DFT results

Ti(N(CH3)2)2Cl2* + Al(C2H5)2* → Ti(N(CH3)2)2Cl* + Al(C2H5)2Cl* on the Al-terminated Al3Ti(110) surface was studied in optB88-vdW//rev-vdW-DF2 (remark: this method puts whole depositions too far uphill), where its reaction energy relative to isolated adsorbed species, without coadsorbate interactions equals 0.12 eV.